Computed values

When InGaAs2(001) [zincblende (100)] with a BaTe3(001) overlayer is calculated with r2SCAN+rVV10 with HSE06 band edges, the valence band offset of BaTe3 with respect to InGaAs2 is 0.28 eV and the conduction band offset of BaTe3 with respect to InGaAs2 is 1.11 eV.
We ran r2SCAN+rVV10 with HSE06 band edges on PbZrO3(100) with a cubic BN(110) overlayer and found that its valence band offset of BN with respect to PbZrO3 is -1.68 eV and its conduction band offset of BN with respect to PbZrO3 is 0.58 eV.
When GaP(110) with a Ca2SnO4(101) overlayer is calculated with r2SCAN+rVV10 with HSE06 band edges, the valence band offset of Ca2SnO4 with respect to GaP is -2.20 eV and the conduction band offset of Ca2SnO4 with respect to GaP is 0.06 eV.
When CdGeAs2(101) with a ZnSnAs2(101) overlayer, fit 2 is calculated with r2SCAN+rVV10 with HSE06 band edges (remark: not checked against measurements), the valence band offset of ZnSnAs2 with respect to CdGeAs2 is 0.01 eV and the conduction band offset of ZnSnAs2 with respect to CdGeAs2 is 0.20 eV.
We ran r2SCAN+rVV10 with HSE06 band edges on Ag2SeO4(011) with an In4Se3(010) overlayer and found that its valence band offset of In4Se3 with respect to Ag2SeO4 is 1.90 eV and its conduction band offset of In4Se3 with respect to Ag2SeO4 is 0.49 eV.
When Si3Ge(112) [diamond structure (110)] with a ZnGeAs2(110) overlayer is calculated with r2SCAN+rVV10 (remark: not checked against measurements), the valence band offset of ZnGeAs2 with respect to Si3Ge is -0.04 eV and the conduction band offset of ZnGeAs2 with respect to Si3Ge is 0.10 eV.
When AlP(100) with a ZnGeAs2(100) overlayer, fit 2 is calculated with r2SCAN+rVV10 with HSE06 band edges (remark: not checked against measurements), the valence band offset of ZnGeAs2 with respect to AlP is 1.22 eV and the conduction band offset of ZnGeAs2 with respect to AlP is -0.02 eV.
When tetragonal HfO2(001) with a BaNiF6(10-10) overlayer is calculated with r2SCAN+rVV10 with HSE06 band edges, the valence band offset of BaNiF6 with respect to HfO2 is -2.20 eV and the conduction band offset of BaNiF6 with respect to HfO2 is -4.52 eV.
We ran r2SCAN+rVV10 on P-4m2 AlGaAs2(001) [zincblende (100)] on I-42d MgGeP2(001) (remark: not checked against measurements) and found that its valence band offset of AlGaAs2 with respect to MgGeP2 is 0.38 eV and its conduction band offset of AlGaAs2 with respect to MgGeP2 is 0.07 eV.
When BiCuS2(001) with a ZnSe(100) overlayer is calculated with r2SCAN+rVV10 with HSE06 band edges, the valence band offset of ZnSe with respect to BiCuS2 is 0.56 eV and the conduction band offset of ZnSe with respect to BiCuS2 is 1.70 eV.
When CdSnAs2(101) with an AgAlTe2(101) overlayer, fit 2 is calculated with HSE06 hybrid DFT (remark: this method missed its lab check), the valence band offset of AgAlTe2 with respect to CdSnAs2 is -0.64 eV and the conduction band offset of AgAlTe2 with respect to CdSnAs2 is 1.14 eV.
We ran r2SCAN+rVV10 with HSE06 band edges on cubic LaAlO3(100) with a WO3(001) overlayer and found that its valence band offset of WO3 with respect to LaAlO3 is -0.60 eV and its conduction band offset of WO3 with respect to LaAlO3 is -3.80 eV.
We ran r2SCAN+rVV10 with HSE06 band edges on Fm-3m YN(100) on I4/mmm Sr4P2O(001) and found that its valence band offset of YN with respect to Sr4P2O is -0.23 eV and its conduction band offset of YN with respect to Sr4P2O is -1.07 eV.
We ran r2SCAN+rVV10 with HSE06 band edges on HfO2(001) [Pbca] with an AlF3(01-12) overlayer and found that its valence band offset of AlF3 with respect to HfO2 is -3.32 eV and its conduction band offset of AlF3 with respect to HfO2 is 1.42 eV.
When OsAs2(010) with a CrCl3(0001) overlayer is calculated with r2SCAN+rVV10 with HSE06 band edges, the valence band offset of CrCl3 with respect to OsAs2 is -2.28 eV and the conduction band offset of CrCl3 with respect to OsAs2 is 0.38 eV.
When MgH2(110) with a SrGeO3(10-1) overlayer is calculated with r2SCAN+rVV10 with HSE06 band edges, the valence band offset of SrGeO3 with respect to MgH2 is -2.03 eV and the conduction band offset of SrGeO3 with respect to MgH2 is -1.65 eV.